DFT results

[ωB97M-V//r2SCAN+rVV10 with a CCSD(T) cluster correction] a-SiO2 with 4.1 OH/nm², reaction O-SiHCl2* + H2O → O-SiHCl(OH)* + HCl (co-reactant's ligand exchange; following O-H* + SiHCl3 → O-SiHCl2* + HCl; the grafted Si is bonded to one O of the surface), 1.45 nm² surface cell (remark: r2SCAN+rVV10 missed its lab check on barriers; one patch of a glass that a learned potential made): activation barrier (from the adsorbed state) = 0.67 eV, transition-state energy (relative to the separated reactants) = 0.15 eV, reverse barrier (from the adsorbed products) = 0.74 eV, overall barrier (largest rise from any state to a later one, desorption included) = 0.76 eV
[rev-vdW-DF2//r2SCAN+rVV10] adsorbate-free Si(001)-(2×1), reaction SiH2Br2(g) → SiH2Br* + Br* (dissociative adsorption; the two halves go to the two atoms of one dimer) at whichever two nearby dimer atoms give the lowest path (bare Si and bare Si), 2.36 nm² surface cell (remark: r2SCAN+rVV10 missed its lab check on barriers): activation barrier (from the adsorbed state) = 0.06 eV, transition-state energy (relative to the separated reactants) = -0.49 eV, reverse barrier = 1.94 eV